DFT results

[r2SCAN] θ-Al2Cu: cell parameter a = 5.992 angstrom, lattice parameter c = 4.813 angstrom, crystal density = 4.517 g/cm3, average nearest-neighbor distance = 2.505 angstrom, mean interatomic distance between aluminum and its 15 nearest neighbouring atoms = 2.911 angstrom [observed: a = 6.066, c = 4.874 Å (θ (tetragonal)), density = 4.35 g/cm³]